First-principles data

r2SCAN+U run on CeBrCl2 in P21/m finished: electron DOS effective mass = 34 m₀, 300 K effective density of conduction-band states NC = 5e+21 cm⁻³, energy separation to the next conduction band of the same spin = 0.00 eV, ΔE from CBM to opposite-spin CBM = 0.88 eV, mh = 36 m₀, mh* (DOS) = 19 m₀
r2SCAN+rVV10 run on BaPt(CN)₄·4H₂O in C2/c finished: electron DOS effective mass = 1.8 m₀, 300 K effective density of conduction-band states NC = 6e+19 cm⁻³, ΔE to next CB = 2.74 eV, mh = 0.40 m₀, mh* (DOS) = 3.6 m₀, valence-band effective DOS at room temperature = 1.7e+20 cm⁻³